Computed values

With r2SCAN, we obtain for Au5Sn (No. 65) a colour CIELAB (L*) of 88, a colour CIELAB (a*) of -1, a colour CIELAB (b*) of 10 and a colour CIELAB (C*) of 10.
With r2SCAN, we obtain for FeCu4Al5 (No. 123) a states at the Fermi level per eV per atom of its element (Fe 3d) of 0.33, a states at the Fermi level per eV per atom of its element (Cu 3d) of 0.048 and a states at the Fermi level per eV per atom of its element (Al 3p) of 0.13.